r²SCAN gives tetragonal Sc2ZnAl2 [P4/mbm, #127] a PDOS(EF) of scandium 3d orbitals per eV per atom of Sc of 0.63, a PDOS(EF) of zinc 3d orbitals per eV per atom of Zn of 0.010 and a PDOS(EF) of aluminum 3p orbitals per eV per atom of Al of 0.19. r²SCAN gives Y4AsS3 [Pm-3m] a PDOS(EF) of yttrium 4d orbitals per eV per atom of Y of 0.65, a PDOS(EF) of arsenic 4s orbitals per eV per atom of As of 0.004, a PDOS(EF) of arsenic 4p orbitals per eV per atom of As of 0.10 and a PDOS(EF) of sulfur 3p orbitals per eV per atom of S of 0.068. r²SCAN predicts that triclinic Mg5Zn3In3 [P1, #1] has a PDOS(EF) of zinc 3d orbitals per eV per atom of Zn of 0.006, a PDOS(EF) of indium 5s orbitals per eV per atom of In of 0.083 and a PDOS(EF) of indium 5p orbitals per eV per atom of In of 0.45. r²SCAN gives tetragonal Sc5RuPt4 [P4/mmm, #123] a PDOS(EF) of scandium 3d orbitals per eV per atom of Sc of 0.40, a PDOS(EF) of ruthenium 4d orbitals per eV per atom of Ru of 0.21 and a PDOS(EF) of platinum 5d orbitals per eV per atom of Pt of 0.24.